Simulation summary

Q: What does DFT (r2SCAN) give for MgAs2O6 (P-31m)?
A: The cell volume per atom is 9.9 Å3/atom.

Q: What does DFT (PBEsol) give for NaSrAs (F-43m)?
A: The lowest zone-centre optic mode frequency (negative when imaginary) is 148.2 cm-1, the mean electronic dielectric constant ε∞ is 6.547, the directionally averaged long-wavelength refractive index is 2.559 and the ne − no is 0.000.